Computed values

With r2SCAN, we obtain for an O atom (bonded to 3 Ga; 2.62 Å from the defect) at an O vacancy holding two H (charge 0; as two H on metals; the missing O was bonded to 2 Ga and 1 Zn; nearest metals Ga at 1.8 Å, Zn at 2.0 Å, Zn at 3.0 Å, Zn at 3.1 Å and Ga at 3.2 Å) in amorphous Ga-Zn oxide (Ga:Zn = 1:1) (remark: such values missed their lab check; a learned potential made the glass; includes a lasting rearrangement of the glass) a ¹⁷O C_Q of 4.80 MHz and an asymmetry ηQ of the quadrupole coupling tensor of 0.02.
With HSE06 on r2SCAN geometries, we obtain for an O atom (bonded to 3 Ga; 2.53 Å from the defect) at interstitial H (charge -1; as H on metal; nearest metals Ga at 1.6 Å, Ga at 1.8 Å, Ga at 2.8 Å, Ga at 2.8 Å and Ga at 3.0 Å) in amorphous Ga2O3 (remark: such values missed their lab check; a learned potential made the glass; usually not the lowest form at this charge; includes a lasting rearrangement of the glass) a ¹⁷O C_Q of 4.21 MHz.
Calculations on an O atom (of a hydroxyl; neighbours Ga at 1.88 Å (which has 4 O), Ga at 1.91 Å (5 O); H at 0.984 Å; 0.98 Å from the defect) at interstitial H (charge +1; as a hydroxyl; nearest metals Ga at 2.6 Å, Ga at 2.6 Å, Ga at 2.7 Å, Ga at 3.1 Å and In at 3.3 Å) in amorphous In-Ga oxide (In:Ga = 1:2) with r2SCAN (remark: such values missed their lab check; a learned potential made the glass; includes a lasting rearrangement of the glass; the sign means little, as η is near 1) yield a ¹⁷O C_Q of 6.46 MHz and an asymmetry ηQ of the quadrupole coupling tensor of 0.84.
With HSE06 on r2SCAN geometries, we obtain for an O atom (bonded to 1 In and 3 Ga; 2.96 Å from the defect) at interstitial H (charge -1; as H on metal; nearest metals In at 1.7 Å, Ga at 1.8 Å, Ga at 2.5 Å, Zn at 3.1 Å and Ga at 3.4 Å) in amorphous multicomponent oxide with In, Ga and Zn cations in a mole ratio of 1:2:1 (remark: such values missed their lab check; a learned potential made the glass; usually not the lowest form at this charge; includes a lasting rearrangement of the glass) a ¹⁷O C_Q of -2.31 MHz.